Simulation summary

(101)-oriented alpha-cristobalite SiO₂ with 4.9 Q3 Si-OH surface sites per nm², band of the symmetric Hf-Cl stretch of Cl bonded to Hf (mixed with the skeletal bend at Hf bonded to three Cl and three O; one mode per cell) at the reacting site after the step Ta-O-H* + HfCl4 → Ta-O-HfCl3* + HCl (earlier: TaCl5 binds at O-H and loses Cl as HCl, then H2O replaces the grafted group's Cl with OH, releasing HCl (four times)), 1.6 nm² cell by rev-vdW-DF2 (remark: the product may have lower forms) => average length of the stretching bonds 2.396 Å